DFT results

Crystal & Space group & Functional & Formation energy per atom [eV per atom] & expt. \\
\hline
LiTiAu6 & Fm-3m & r2SCAN & -0.26 & - \\
KSrTiTaO₆ & Cm & r2SCAN+rVV10 & -3.25 & - \\
CrMoSiO6 & P42nm & r2SCAN+U & -2.41 & - \\
Rb₂AlOHF₅ & P2 & r2SCAN+rVV10 & -2.95 & - \\
Ca₂VO₄ & P2₁/c & r2SCAN+U & -3.00 & - \\
4H-SiC & - & r2SCAN+rVV10 & -0.32 & formation enthalpy -66.6 kJ/mol (4H) \\
BeCrO₄ & I-4 & r2SCAN+U & -2.04 & - \\
Pb2Ge3Te5 & R3m & r2SCAN+rVV10 & -0.19 & - \\
Rb2ZnSnSe4 & I-42m & r2SCAN & -1.00 & - \\
MgSc₆SiO₁₂ & R-3 & r2SCAN & -3.62 & - \\
LiGaTi2O6 & Cm & r2SCAN & -2.82 & - \\
Cs₈Ag & I4/m & r2SCAN & 0.05 & - \\